First-principles data

With PBEsol, we obtain for MgS in P6_3mc a hole eff. mass (directional harmonic avg.) of 0.745 m_e.